We ran DFT (PBEsol) on the 180° domain wall on (110) in polar orthorhombic (Pca21) HfO2 (a twin that exchanges a and b, by the operation (b,-a,-c)) (remark: not checked against measurements; the cell's two walls differ) and found that its wall energy is 523.5 mJ/m² and its barrier for the whole wall to move one step (with oxygen staying in its cation tetrahedron) is 126.3 mJ/m².
We ran PBE0-D3(BJ)//ωB97X-D3(BJ) on gaseous Fe(CO)4(OH2)⁺ (doublet, cation of: aquatetracarbonyliron) and found that its electronic energy of the quartet relative to the doublet is 0.60 eV.
When the 180° domain wall on (010) in polar orthorhombic (Pca21) Hf0.250Zr0.750O2 (with the tetragonal pattern kept and the polar layers in register, one random arrangement of 216 sites) is calculated with r²SCAN+rVV10 (remark: not checked against measurements), the wall energy is 351 mJ/m² and the mean barrier for the wall to move one step, held flat (with oxygen staying in its cation tetrahedron) is 27 mJ/m².
When a surface N atom (bonded to H and 3 Al; donating an H bond to O; 1.7 Å below the surface's top heavy atom; one of 6 alike) of AlN(101̄0) slab with each top Al terminated by a single OH and each top N by a single H is calculated with HSE06 ΔSCF on r²SCAN+rVV10 geometries (remark: its lab check passed, but had no case like this; the surface is metastable, as it has a lower form), the core-level N 1s binding energy (from the vacuum level, calibrated to one measured line) is 402.93 eV and the core-level N 1s binding-energy shift (relative to the substrate's own line) is 1.04 eV.
We ran HSE06 ΔSCF on r²SCAN geometries on a N self-interstitial in wurtzite GaN (#186) (charge -1, atom: N with 1 N at 1.45 Å and 3 Ga at 1.84 to 2.27 Å, part of the defect) (remark: such values missed their lab check) and found that its core-level N 1s binding-energy shift (relative to the perfect crystal) is -1.02 eV.
We ran transition-state theory on rev-vdW-DF2//r²SCAN+rVV10 on the reaction MoCl5 → MoCl4* + Cl* at a full inhibitor layer of trimethoxy(propyl)silane (bound by Si(nPr)(OMe)3 → SiC5H13O2* + CH3O*; 1.3 per nm²), less one molecule per cell, on bare TiSi₂(001) in the C54 phase (10 Pa gas pressure, 1.57 nm² cell) (remark: not checked against measurements; from a constrained structure, not a true saddle; the slab has a lower form; with estimated vibrations) and found that its Arrhenius activation energy of the reaction from the adsorbed state (400 °C) is 0.16 eV, its log10 of the rate constant of the reaction from the adsorbed state in s⁻¹ (400 °C) is 12.0, its log10 of the reverse rate constant in s⁻¹ (400 °C) is 9.4 and its log10 of the forward rate per site in s⁻¹, ignoring the reverse reaction (400 °C) is 4.1.
When the surface reaction AlCl₂F* → AlClF* + Cl* on the Al-terminated γ-TiAl(110) surface is calculated with rev-vdW-DF2 (remark: this method missed its lab check), the activation barrier from the adsorbed reactant is 0.32 eV and the energy of the transition state relative to the gas-phase reactant is -1.79 eV.
We ran optB88-vdW//rev-vdW-DF2 on the surface reaction HCO_ads → CH_ads + O_ads on single-crystal Ir(211) (remark: not checked against measurements) and found that its reaction energy (each species adsorbed separately) is -0.35 eV.
We ran HSE06 (relaxed in HSE06) on one N atom replacing one O atom in a-InGaZnO₄ cooled at a rate of 270 K ps⁻¹ (fourfold O site in the pristine host, with Ga at 1.89 Å and Zn at 2.04, 2.04 and 2.10 Å) (remark: a learned potential made the glass; not checked against measurements, and a related check on crystals missed; the RPA puts such levels lower in energy; one site in one model; may include the glass's own relaxation) and found that its transition level below conduction band (+1/-1) is 0.70 eV.
We ran optB88-vdW//r²SCAN+rVV10 on the reaction Ru(tmm)(CO)3 → Ru(tmm)(CO)2* + CO (Ru(tmm)(CO)3 = tricarbonyl(trimethylenemethane)ruthenium) at a full inhibitor layer of trimethoxy(propyl)silane (bound by Si(nPr)(OMe)3 + H* → SiC5H13O2* + CH4O; 2.0 per nm²) on amorphous WO3 with 4.1 OH per nm² (a model of tungsten's native oxide) (1.46 nm² cell) (remark: not checked against measurements; an unconfirmed saddle; one patch of a glass that a learned potential made) and found that its transition-state energy (relative to the separated reactants) is 1.38 eV, its activation barrier (from the adsorbed state) is 2.11 eV and its shift of the transition-state energy by the inhibitor (inhibited less uninhibited surface, each at its best site) is 0.64 eV.
We ran ωB97M-V//ωB97X-D3(BJ) on the gas-phase dissociation Ga(MeCp)Me2⁻ → Ga(MeCp)Me + CH3⁻ (remark: not checked against measurements) and found that its dissociation energy at 0 K is 3.17 eV.
When a Ga atom (in C2H5Ga; bonded to C, and to 3 Rh of the surface) of reacted GaEt3 (split into C2H5Ga (on Rh) and 2 × C2H5 (on Rh)) on bare Rh(111) (coverage 1.01 per nm²) is calculated with PBEsol ΔSCF on r²SCAN+rVV10 geometries (remark: its lab check passed, but had no case like this; its calibration, in a metal, may not carry over; other products may be lower), the core-level Ga 2p3/2 binding energy (from the Fermi level, calibrated to one measured line) is 1116.06 eV.
We ran r²SCAN+rVV10 on an α-In2Se3-type monolayer of In2S3 (in a form with sixfold metals and the middle anion centred (AbCaB), on its own relaxed lattice) (remark: not checked against measurements) and found that its energy relative to the polar form is -20.46 meV per 5-atom cell.
When the (112) slab of tetragonal MoSi₂ with one Ni atom substituted at the Mo site 3.1 Å below its Si-terminated surface is calculated with rev-vdW-DF2 (remark: this method missed its lab check on pure metals), the substitution energy (Ni taken from ferromagnetic solid Ni, Mo returned to solid Mo) is 1.30 eV and the segregation energy (from the like site 5.0 Å deep, negative if this site is favored) is -0.53 eV.
We ran DFT (r2SCAN) on an N DB with three Ga back bonds near the HfO₂/(0001) GaN interface (1.2 Å inside GaN from interface 2 between its (0001̄) N face and HfO₂, Fermi level at the GaN valence band maximum, H₂ molecule as reference) (remark: one site in one model; not checked against measurements) and found that its formation energy from the H-passivated site (charge 0) is 2.27 eV and its formation energy from the H-passivated site (charge -1) is 2.48 eV.
When La_Si–Si_i defect pair in LaSi₂ (#141) (energetically most favorable configuration among those sampled) is calculated with PBEsol + dilute-defect thermodynamics with r²SCAN vibrations (remark: not checked against measurements), the log10 of the equilibrium concentration per lattice site at 400 °C (stoichiometric crystal) is -46.6, the log10 of the equilibrium concentration per lattice site at 400 °C (0.2 at.% excess La) is -36.3 and the log10 of the equilibrium concentration per lattice site at 400 °C (0.2 at.% excess Si) is -50.2.